Calculated properties

1. Pb4Cd2Se5S (C2/m): DFT-LDA (remark: doubtful: it includes the strain energy of another functional's geometry) formation energy -0.55 eV/atom
2. O8 Sc1 V2 Y1 (I4̄, tetragonal), +1.5% (001) biaxial strain, out-of-plane dimension fixed: DD-r2SCANH theoretical smallest direct gap 4.682 eV